wurtzite aluminum nitride, gold substituting for aluminum, charge +1, spin 3/2, about C3v symmetry, nucleus: N with 4 Al at 1.87 to 1.90 Å, 4.8 Å from the atom with the most spin, mean of 6 alike
functional: PBEsol on HSE06 geometries
¹⁴N isotropic hyperfine coupling constant: 0.62 MHz
¹⁴N anisotropic hyperfine constant b (A∥ = a + 2b): 0.64 MHz
quadrupolar coupling constant C_Q for nitrogen-14: -0.06 MHz
Voronoi atomic spin population ρ: 0.034 electrons

BN in F-43m, Ni on B's site, charge +1, spin 1, about Cs symmetry, nucleus: N with 4 B at 1.55 to 1.57 Å, 3.97 Å from the atom with the most spin, mean of 2 alike
functional: r2SCAN on HSE06 geometries
remark: in a test radical the isotropic part was over 25% off the all-electron value
¹⁴N isotropic hyperfine coupling constant: 2.58 MHz
¹⁴N anisotropic hyperfine constant b (A∥ = a + 2b): 0.80 MHz